{"compound": "Mg3AgCu2", "space_group": "P4/mmm, #123", "method": "MACE-MPA-0 (machine-learned potential)", "remark": "without LO-TO splitting", "highest optical phonon frequency at Γ [cm-1]": 247}
{"compound": "Au13Cu2", "space_group": "P-1, #2", "method": "GGA-PBEsol", "remark": "without LO-TO splitting", "highest optical phonon frequency at Γ [cm-1]": 154}
{"compound": "Y4ScAs5", "space_group": "I4/m", "method": "PET-OMat-S (machine-learned potential)", "remark": "without LO-TO splitting", "highest optical phonon frequency at Γ [cm-1]": 197}
{"compound": "Ti3Co", "space_group": "Imm2, #44", "method": "GGA-PBEsol", "remark": "without LO-TO splitting", "highest optical phonon frequency at Γ [cm-1]": 256}
{"compound": "Ti7Mn2", "space_group": "C2/m, #12", "method": "SevenNet-0 (machine-learned potential)", "remark": "without LO-TO splitting", "highest optical phonon frequency at Γ [cm-1]": 227}
{"compound": "BaAu2SnS4", "space_group": "I222, #23", "method": "SevenNet-l3i5 (machine-learned potential)", "remark": "without LO-TO splitting", "highest optical phonon frequency at Γ [cm-1]": 317}
{"compound": "AuCu2NiSn2", "space_group": "C2/m, #12", "method": "GGA-PBEsol", "remark": "without LO-TO splitting", "highest optical phonon frequency at Γ [cm-1]": 222}
{"compound": "MoGaO3", "space_group": "C2/c, #15", "method": "GGA-PBEsol", "remark": "not the ground state; without LO-TO splitting", "highest optical phonon frequency at Γ [cm-1]": 741}
{"compound": "BeZnTe2", "space_group": "Cm", "method": "MACE-MPA-0 (machine-learned potential)", "remark": "without LO-TO splitting", "highest optical phonon frequency at Γ [cm-1]": 480}
{"compound": "Ti5PtZn2", "space_group": "I4/mmm, #139", "method": "MACE-MPA-0 (machine-learned potential)", "remark": "without LO-TO splitting", "highest optical phonon frequency at Γ [cm-1]": 251}
{"compound": "ordered Hf2.5Zr0.5Co2", "space_group": "P4/mmm, #123", "method": "GGA-PBEsol", "remark": "without LO-TO splitting", "highest optical phonon frequency at Γ [cm-1]": 187}
{"compound": "La4Pd2Sn5", "space_group": "C2/m", "method": "PET-OMAD-S (machine-learned potential)", "remark": "without LO-TO splitting", "highest optical phonon frequency at Γ [cm-1]": 182}
{"compound": "W2MoS4Te2", "space_group": "Cm, #8", "method": "PET-OMat-S+D3(BJ) (machine-learned potential)", "remark": "without LO-TO splitting", "highest optical phonon frequency at Γ [cm-1]": 416}
{"compound": "Co2AlSi", "space_group": "P4/mmm, #123", "method": "PET-OMat-S (machine-learned potential)", "remark": "without LO-TO splitting", "highest optical phonon frequency at Γ [cm-1]": 381}
{"compound": "Cu2GeSTe2", "space_group": "Imm2, #44", "method": "GGA-PBEsol", "remark": "without LO-TO splitting", "highest optical phonon frequency at Γ [cm-1]": 303}
{"compound": "Zn3STe2", "space_group": "Imm2", "method": "Stillinger-Weber (force field)", "remark": "without LO-TO splitting", "highest optical phonon frequency at Γ [cm-1]": 419}
{"compound": "La2Mn2CGe2", "space_group": "C2/m, #12", "method": "MACE-MPA-0 (machine-learned potential)", "remark": "without LO-TO splitting", "highest optical phonon frequency at Γ [cm-1]": 646}
{"compound": "Fe5Ni7", "space_group": "C2/m, #12", "method": "MACE-MPA-0 (machine-learned potential)", "remark": "without LO-TO splitting", "highest optical phonon frequency at Γ [cm-1]": 251}
{"compound": "Ca3YZr2N6", "space_group": "C2/m, #12", "method": "GGA-PBEsol", "remark": "without LO-TO splitting", "highest optical phonon frequency at Γ [cm-1]": 571}
{"compound": "LiMnIrO6", "space_group": "P312, #149", "method": "PET-OMat-S (machine-learned potential)", "remark": "without LO-TO splitting", "highest optical phonon frequency at Γ [cm-1]": 659}
{"compound": "AuCu3Al2", "space_group": "I41/amd", "method": "EAM (force field)", "remark": "without LO-TO splitting", "highest optical phonon frequency at Γ [cm-1]": 281}
{"compound": "Cs3VO2S2", "space_group": "Imm2", "method": "MACE-MPA-0 (machine-learned potential)", "remark": "without LO-TO splitting", "highest optical phonon frequency at Γ [cm-1]": 778}
{"compound": "Fr2TeS2", "space_group": "Cmc2_1, #36", "method": "GGA-PBEsol", "remark": "without LO-TO splitting", "highest optical phonon frequency at Γ [cm-1]": 328}
{"compound": "RuNi2Cu", "space_group": "P4/mmm, #123", "method": "LDA", "remark": "without LO-TO splitting", "highest optical phonon frequency at Γ [cm-1]": 296}
{"compound": "Zr2Sn", "space_group": "I4/mmm", "method": "GGA-PBEsol", "remark": "without LO-TO splitting", "highest optical phonon frequency at Γ [cm-1]": 197}
{"compound": "Au6AgSn8", "space_group": "R-3, #148", "method": "GGA-PBEsol", "remark": "without LO-TO splitting", "highest optical phonon frequency at Γ [cm-1]": 154}
{"compound": "Nb4InC2Se", "space_group": "P-6m2, #187", "method": "PET-OMAD-S (machine-learned potential)", "remark": "without LO-TO splitting", "highest optical phonon frequency at Γ [cm-1]": 637}
{"compound": "ScZrRuCo", "space_group": "P4mm", "method": "MACE-MPA-0 (machine-learned potential)", "remark": "without LO-TO splitting", "highest optical phonon frequency at Γ [cm-1]": 264}
{"compound": "TiNb3C2N2", "space_group": "I4/mmm, #139", "method": "PET-OMat-S (machine-learned potential)", "remark": "without LO-TO splitting", "highest optical phonon frequency at Γ [cm-1]": 563}
{"compound": "Ge5Si", "space_group": "P2_1/m, #11", "method": "GGA-PBEsol", "remark": "without LO-TO splitting", "highest optical phonon frequency at Γ [cm-1]": 387}
{"compound": "Y5Sc4Rh4", "space_group": "I4/m, #87", "method": "PET-MAD-S 1.6 (machine-learned potential)", "remark": "without LO-TO splitting", "highest optical phonon frequency at Γ [cm-1]": 248}
{"compound": "CoNi2Cu", "space_group": "P4/mmm, #123", "method": "EAM (force field)", "remark": "without LO-TO splitting", "highest optical phonon frequency at Γ [cm-1]": 311}